DFT results

Task: estimate the PBEsol result for TiNbGe2Si2 [C2] (-2.4% uniaxial strain along [010]).
Answer: density of states within about 0.2 eV of the Fermi level 0.274 states/eV per atom, energy relative to the unstrained cell 8.488 meV/atom and uniaxial stress, positive in tension -7.577 GPa

Task: estimate the rev-vdW-DF2 result for PtWS4 [R-3m].
Answer: density of states within about 0.2 eV of the Fermi level 0.218 states/eV per atom

Q: What does AM05 give for monoclinic Hg5 S2 Se2 Te1 [No. 12]?
A: The density of states within about 0.2 eV of the Fermi level is 0.348 states/eV per atom.

Q: What does PBEsol give for Gd4PtHg2Ga [Pmmm] (-1.5% uniaxial strain along [010])?
A: The density of states within about 0.2 eV of the Fermi level is 0.838 states/eV per atom, the spin polarisation near the Fermi level is 1.17 %, the largest spin moment on one atom is 7.024 μB, the energy relative to the unstrained cell is 0.656 meV/atom and the uniaxial stress, positive in tension is -0.723 GPa.

Q: What does PBEsol give for cubic Ba2 Mo1 O6 Sc1 [No. 225]?
A: The density of states within about 0.2 eV of the Fermi level is 0.291 states/eV per atom.

Q: What does PBEsol give for rhombohedral Bi1 Ga1 In4 P4 [No. 160] (ε_biax = -3% in the (0001) plane)?
A: The density of states within about 0.2 eV of the Fermi level is 0.195 states/eV per atom, the energy relative to the unstrained cell is 16.20 meV/atom and the mean in-plane stress, positive in tension is -3.439 GPa.

Q: What does HISS+SOC give for AgAu2Pb [Cmc21] (on the lattice of AgAu2Sn) (remark: doubtful)?
A: The density of states within about 0.2 eV of the Fermi level is 0.271 states/eV per atom.

Q: What does GW (G0W0@PBEsol) give for cubic Al1 Pt3 [No. 221]?
A: The density of states within about 0.2 eV of the Fermi level is 0.541 states/eV per atom and the mean Fermi velocity is 3.920 10⁵ m/s.

Q: What does PBEsol give for rhombohedral Cr1 Hf1 N4 Ti2 [No. 160]?
A: The density of states within about 0.2 eV of the Fermi level is 0.331 states/eV per atom, the spin polarisation near the Fermi level is -21.67 % and the largest spin moment on one atom is 2.109 μB.

Q: What does LDA give for hexagonal C2 Ga1 Nb4 P1 [No. 187]?
A: The density of states within about 0.2 eV of the Fermi level is 0.378 states/eV per atom.

Q: What does LDA give for cubic Ba1 O3 Tl1 [No. 221]?
A: The density of states within about 0.2 eV of the Fermi level is 0.493 states/eV per atom.

Task: estimate the r2SCAN result for hexagonal Al2 Ir1 Mg4 Pt1 [No. 187].
Answer: density of states within about 0.2 eV of the Fermi level 0.422 states/eV per atom

Task: estimate the r2SCAN result for tetragonal Bi2 Cs2 La2 S1 [No. 139] (keeping the Cs2Lu2Bi2S lattice).
Answer: density of states within about 0.2 eV of the Fermi level 0.416 states/eV per atom

Q: What does r2SCAN give for orthorhombic Ag2 Sn2 Sr1 [No. 59] (remark: doubtful)?
A: The density of states within about 0.2 eV of the Fermi level is 0.474 states/eV per atom.

Q: What does r2SCAN give for tetragonal Ga4 Si1 Sr2 Zn3 [No. 115] (ε_biax = -1.6% in the (001) plane) (remark: doubtful)?
A: The density of states within about 0.2 eV of the Fermi level is 0.340 states/eV per atom and the energy relative to the unstrained cell is 3.510 meV/atom.

Task: estimate the PBEsol result for tetragonal Ga1 Ge1 Mn1 [No. 129] (ε_biax = +2.4% in the (001) plane).
Answer: density of states within about 0.2 eV of the Fermi level 0.748 states/eV per atom, spin polarisation near the Fermi level -57.71 %, largest spin moment on one atom 1.727 μB, magnetocrystalline anisotropy (positive for an easy axis) 0.067 meV/atom, magnetocrystalline anisotropy per volume (positive for an easy axis) 0.715 MJ/m³ and orbital moment of the most magnetic element 0.022 μB
Experiment gives unstrained Ga1 Ge1 Mn1 (Cu2Sb type, P4/nmm) an ordered moment of 1.66 μB (for Mn, M(I) site).

Q: What does PBEsol give for monoclinic Co4 Ni1 Rh3 [No. 6] (+2.25% shear, axes [100] and [010])?
A: The density of states within about 0.2 eV of the Fermi level is 1.439 states/eV per atom, the spin polarisation near the Fermi level is -16.74 %, the largest spin moment on one atom is 1.758 μB, the energy relative to the unstrained cell is 1.226 meV/atom and the shear stress is 1.537 GPa.

Q: What does rev-vdW-DF2 give for V6CrGe [Pm-3] (at 9 GPa)?
A: The density of states within about 0.2 eV of the Fermi level is 0.808 states/eV per atom.

Q: What does PBEsol give for tetragonal Cr1 F6 Pb1 [No. 87]?
A: The density of states within about 0.2 eV of the Fermi level is 0.963 states/eV per atom, the spin polarisation near the Fermi level is 100 % and the largest spin moment on one atom is 1.700 μB.

Q: What does vdW-DF-C09 give for PtCu2Al3 [P-3m1]?
A: The density of states within about 0.2 eV of the Fermi level is 0.230 states/eV per atom.

Q: What does r2SCAN+rVV10 give for Ru3Si [Fm-3m]?
A: The density of states within about 0.2 eV of the Fermi level is 0.909 states/eV per atom, the mean Fermi velocity is 2.737 10⁵ m/s, the spin polarisation near the Fermi level is 28.93 % and the largest spin moment on one atom is 1.712 μB.

Q: What does PBEsol give for hexagonal S2 Se2 V1 W1 [No. 187]?
A: The density of states within about 0.2 eV of the Fermi level is 0.396 states/eV per atom, the spin polarisation near the Fermi level is -42.60 % and the largest spin moment on one atom is 0.836 μB.

Task: estimate the rev-vdW-DF2 result for rhombohedral Te2 V1 [No. 160] (at 0.5 gigapascals).
Answer: density of states within about 0.2 eV of the Fermi level 0.506 states/eV per atom, mean Fermi velocity 2.465 10⁵ m/s, spin polarisation near the Fermi level -47.67 % and largest spin moment on one atom 0.826 μB

Task: estimate the PBEsol result for tetragonal Co1 Ta8 [No. 139] (ε_biax = -2% in the (001) plane).
Answer: density of states within about 0.2 eV of the Fermi level 0.801 states/eV per atom, energy relative to the unstrained cell 12.71 meV/atom and mean in-plane stress, positive in tension -6.372 GPa

Q: What does r2SCAN give for tetragonal Hf1 In4 Ti1 Zr4 [No. 83] (remark: doubtful)?
A: The density of states within about 0.2 eV of the Fermi level is 0.691 states/eV per atom and the largest spin moment on one atom is 1.471 μB.

Q: What does r2SCAN give for orthorhombic Cu1 O1 Sc3 [No. 63] (+1% strain applied along the [100] axis)?
A: The density of states within about 0.2 eV of the Fermi level is 0.846 states/eV per atom, the energy relative to the unstrained cell is 0.714 meV/atom and the uniaxial stress, positive in tension is 1.490 GPa.

Q: What does WC give for tetragonal Fe1 Mn1 Ni1 Pt1 [No. 99] (at 12 gigapascals) (remark: not the ground state; doubtful: the cell's symmetry or starting geometry may have kept it from a lower structure)?
A: The density of states within about 0.2 eV of the Fermi level is 1.282 states/eV per atom, the mean Fermi velocity is 2.238 10⁵ m/s, the spin polarisation near the Fermi level is 15.53 % and the largest spin moment on one atom is 2.128 μB.

Task: estimate the LDA result for cubic Pb1 S3 Sn1 [No. 221] (at 12 gigapascals).
Answer: density of states within about 0.2 eV of the Fermi level 0.247 states/eV per atom, shear modulus (Hill average) 47.44 GPa, Young's modulus (Hill average) 126.1 GPa, elastic constant C11 237.1 GPa, elastic constant C12 65.74 GPa and elastic constant C44 31.22 GPa

Q: What does PBEsol give for hexagonal In1 La1 Pd1 [No. 187]?
A: The density of states within about 0.2 eV of the Fermi level is 0.761 states/eV per atom and the mean Fermi velocity is 4.335 10⁵ m/s.

Task: estimate the PBEsol result for trigonal Ca6 Ir1 O1 [No. 162] (remark: doubtful: the average over energy may be far from the value at the Fermi level itself, and can even change the other way).
Answer: density of states within about 0.2 eV of the Fermi level 0.642 states/eV per atom

Task: estimate the BEEF-vdW result for Ti2ZnN [P63/mmc] (-1% biaxial strain in the (0001) plane).
Answer: density of states within about 0.2 eV of the Fermi level 0.607 states/eV per atom, energy relative to the unstrained cell 2.683 meV/atom and mean in-plane stress, positive in tension -2.770 GPa

Task: estimate the r2SCAN result for In2AgP [Cmcm] (on the lattice of Na2AgP).
Answer: density of states within about 0.2 eV of the Fermi level 0.386 states/eV per atom